{"formula": "rhombohedral TiNbMo4Ru2(11-20) surface", "sg": "R-3m", "case": "film 8.8 angstroms in thickness", "xc": "r2SCAN+D3(BJ)-ATM", "remark": "doubtful: it includes the strain energy of another functional's geometry", "surface energy γ [J/m2]": 2.78}
{"formula": "tetragonal MgIn2Bi", "sg": "P4/mmm", "case": "neutral C at an interstitial site (C(i)), 32-atom supercell, referenced to the pure elements", "xc": "PBEsol", "remark": "doubtful", "ΔEf [eV]": 3.47}
{"formula": "orthorhombic Rb2TeSe2(110) surface", "sg": "Cmc21", "case": "film 19.0 angstroms in thickness", "xc": "r2SCAN", "surface energy γ [J/m2]": 0.20}
{"formula": "perovskite YGaO3", "case": "Ti on the Y site (Ti(Y)), on 1 of 8 sublattice sites", "xc": "HSE06", "lattice constant a [angstrom]": 5.498, "lattice parameter b [angstrom]": 7.529, "c-axis length [angstrom]": 5.217, "mean dopant-site bond length (CN = 8) [angstrom]": 2.319, "ΔV/V (per-atom volumes) [%]": -1.299}
{"formula": "alpha-nickel molybdate", "sg": "C2/m", "case": "Mg on the Ni site (Mg(Ni)) (site 1 of 2), on 1 of 4 sublattice sites", "xc": "PBEsol", "net spin magnetic moment per cell [μB]": 6, "highest spin magnetic moment among all atomic sites [μB]": 1.503}
{"formula": "monoclinic Sc5SnTe5", "sg": "C2/m", "xc": "PBEsol", "elastic Debye temperature θD [K]": 276.9}
{"formula": "orthorhombic Pd8InSn2(001) surface", "sg": "Immm", "case": "film 6.1 angstroms in thickness", "xc": "HSE06", "computed electronic band gap [eV]": 0.00}
{"formula": "Sr5Ge3", "sg": "I4/mcm", "case": "Si substituting for Ge (8-fold site), 1 in 12", "xc": "r2SCAN", "DOS within ~0.4 eV of EF [states/eV per atom]": 0.422}
{"formula": "monoclinic NbVO5", "sg": "C2/m", "xc": "r2SCAN+D3(BJ)", "remark": "doubtful: a label or description may not fit the structure that was computed", "lattice constant a [angstrom]": 10.03, "lattice parameter b [angstrom]": 3.695, "c-axis length [angstrom]": 10.90}
{"formula": "tetragonal BaLu2O4", "sg": "I41/amd", "case": "S on the O site (S(O)), on 1 of 16 sublattice sites", "xc": "DSH", "computed widest band gap in the vicinity of the Fermi level [eV]": 5.591, "computed energy gap between occupied and unoccupied states [eV]": 5.591}
{"formula": "6R-calcium disilicide", "sg": "R-3m", "xc": "r2SCAN", "DOS within ~0.2 eV of EF [states/eV per atom]": 0.147}
{"formula": "B2 AgCd", "xc": "r2SCAN", "lattice constant a [angstrom]": 3.352, "experiment": "a = 3.33 Å (β', B2, phase below 210 °C)"}
{"formula": "La2PdZnAs2O2", "sg": "P-4m2", "xc": "optB88-vdW", "DOS within ~0.4 eV of EF [states/eV per atom]": 0.396}
{"formula": "rhombohedral Rh3Al4(0001) surface", "sg": "R-3m", "case": "film 13.4 angstroms in thickness", "xc": "MACE-MPA-0 (machine-learned potential)", "surface energy γ [J/m2]": 1.40}
{"formula": "tetragonal Ge3Si2", "sg": "I-4m2", "xc": "r2SCAN", "lattice constant a [angstrom]": 3.941, "c-axis length [angstrom]": 27.83}
{"formula": "tetragonal CuGa4Al", "sg": "I4/mcm", "case": "Ge on the Al site (Ge(Al)), on 1 of 4 sublattice sites", "xc": "PET-MAD-S 1.6 (machine-learned potential)", "substitution energy [eV]": 0.67}